{"formula": "RuTlOCl4", "sg": "C2/m", "case": "sheet, 2 layers", "xc": "rVV10", "D(E) averaged from about 0.2 eV below to about 0.2 eV above EF [states/eV per atom]": 0.472}